First-principles data

Formula & Symmetry & Theory & Remark & Top optical phonon [cm⁻¹] \\
\hline
trigonal ordered Cs$_{0.5}$K$_{0.5}$ZnAs & P$\bar{3}$m1, no. 164 & PET-OMat-S (machine-learned potential) & without LO-TO splitting & 218 \\